Crystal; Case; Method; Remark; Most stable defect charge state with the Fermi energy at the amorphous InGaZnO4 valence-band edge [e]; q(EF = E_CBM), a-InGaZnO4 [e]
(C_O + F) near the a-SiO2/a-InGaZnO4 interface (model 2); within non-crystalline InGaZnO4, 2.0 Å from interface no. 1; TASK; "one site in one model; shallow levels aren't counted; includes a wider rearrangement of the stack"; 3; 1